DFT results

[r2SCAN + harmonic transition-state theory] W in Pm-3n, F migration by the interstitial mechanism, under 1 bar each of HF and H2, as if the solution stayed dilute and no compound formed (remark: not checked against measurements): log10 of the permeability in atoms/(m s) (100 °C) = -55.5, log10 of the permeability in atoms/(m s) (400 °C) = -23.1, log10 of the permeability in atoms/(m s) (800 °C) = -8.0
[LAK on r2SCAN geometries] low-density amorphous InGaZnO4 (4.75 g/cm³), nearest metal to an H on metal at an O vacancy holding one H (charge -1; with two electrons trapped on metals) (remark: such values missed their lab check; a learned potential made the glass; most sites may ionize in a larger cell; some sites include a lasting rearrangement of the glass; most sites are probably less stable than at charge +1): size of the quadrupole coupling C_Q of ⁷¹Ga (mean over 16 sites where that is Ga) = 16.9 MHz, size of the quadrupole coupling C_Q of ⁷¹Ga (lowest of 16 sites where that is Ga) = 7.8 MHz, size of the quadrupole coupling C_Q of ⁷¹Ga (highest of 16 sites where that is Ga) = 30.2 MHz, scatter (1σ) of the size of the quadrupole coupling C_Q of ⁷¹Ga (over 16 sites where that is Ga) = 7.2 MHz
[a collision-limit estimate on PBE0-D3(BJ) with Lindemann falloff] gas-phase reaction CH3NHCH2CH2N(CH3)CH3 → CH3NHCH2CH2NCH3 + CH3 (remark: not checked against measurements): log10 of an upper bound on the rate constant in s⁻¹ (300 °C, in 100 Pa of N2) = -8.1
[transition-state theory on RPBE] a single Fe adatom on Co(0001) (remark: the same calculation in r2SCAN+rVV10 missed its lab check on barriers; only a scale, as the barrier is under 3 kT): rate per path of hopping in the easiest direction (250 °C) = 1.3e+11 s⁻¹, rate per path of hopping in the easiest direction (400 °C) = 2.4e+11 s⁻¹